Calculated properties

Sr₃GeSe₄ (Pmn2₁), neutral Sr vacancy (V_{Sr}) (site 1 of 2), 32-atom cell / AM05 (remark: doubtful) / calculated width of the largest electronic gap close to EF 0.844 eV
ZnVO₃ (Cmcm) / AM05+U (remark: doubtful) / calculated width of the largest electronic gap close to EF 2.338 eV
vysotskite (PdS) (P42/m), Ni substituting for Pd (site 3 of 3), 1 in 16 / PBE0 / calculated width of the largest electronic gap close to EF 1.547 eV / calculated E_gap (HOMO-LUMO) 1.547 eV [experimental value: undoped PdS (P42/m): band gap = 1.6 eV]
Be5Zn5S8Te2 (Cm), neutral Zn-on-Be antisite (site 3 of 5), 40-atom cell / r²SCAN+SOC / calculated width of the largest electronic gap close to EF 1.522 eV / calculated E_gap (HOMO-LUMO) 1.522 eV